1. hydroxylated α-cristobalite SiO<sub>2</sub>(101) (single silanols, 4.9 OH/nm²), C atom (in a molecule with no bond to the surface; bonded to 3 H and C; one of 3 alike) of intact adsorbed tBuNH2, coverage 0.61 per nm²: PBEsol ΔSCF on r2SCAN+rVV10 geometries (remark: not checked against measurements) core-level C 1s binding-energy shift (relative to C bonded to 3 H and C in gaseous tBuNH2) 0.03 eV
2. hydroxylated (-111) face of monoclinic-phase HfO<sub>2</sub> bearing 2.3 terminal and 2.3 bridging OH groups per square nanometer, C atom (in C3H9Si; bonded to 3 H and Si; one of 3 alike) of reacted SiMe3F (split into C3H9Si (on O) and F (on Hf)), coverage 0.76 per nm²: r2SCAN ΔSCF on r2SCAN+rVV10 geometries (remark: not checked against measurements; other products may be lower) core-level C 1s binding-energy shift (relative to C bonded to 3 H and Si in gaseous SiMe3F) -0.33 eV, initial-state part of the C 1s shift (relative to C bonded to 3 H and Si in gaseous SiMe3F) 0.69 eV, final-state (screening) part of the C 1s shift (relative to C bonded to 3 H and Si in gaseous SiMe3F) -1.02 eV